DFT results

Task: estimate the DFT-HSE06 result for aluminum incorporated on the zinc sublattice (Al_Zn) (site 4 of 5) in Zn8S5Se3 [Pmm2] (1 in 16).
Answer: calculated widest band gap in the vicinity of the Fermi level 2.316 eV and calculated E_gap (HOMO-LUMO) 0.000 eV

Task: estimate the DFT-r2SCAN result for a neutral selenium-on-phosphorus antisite (Se_P) in a sheet of ZnPSeS2 (30-atom cell) (remark: doubtful: the cell, or its vacuum, may be too small for this result).
Answer: calculated widest band gap in the vicinity of the Fermi level 0.277 eV and calculated E_gap (HOMO-LUMO) 0.000 eV

Q: What does HISS+SOC give for a 2D sheet of Sb2OSSe [C2/m] (1 layer)?
A: The EA is 3.24 eV.

Q: What does DFT-r2SCAN give for W2Pt2AgAu [Imma]?
A: The average DOS within approximately ±0.4 eV of the Fermi level is 0.405 states/eV per atom and the energy of mixing ΔE_mix (reference states: WPtAg and WPtAu, both in space group P4/nmm) is -16.22 meV/atom.